A pair made of antisite C on the Si sublattice and a vanadium dopant on a Si site in 4H-SiC in P63mc (4H polytype, charge 0, spin 1/2, on the quasi-cubic site of Si and the quasi-cubic site of Si, about C1 symmetry, nucleus: V with 4 C at 1.96 to 1.99 Å, part of the defect and with the most spin) was studied in PBEsol on HSE06 geometries (remark: not checked against measurements), where its ⁵¹V nuclear quadrupole coupling constant (NQCC) equals 4.01 MHz.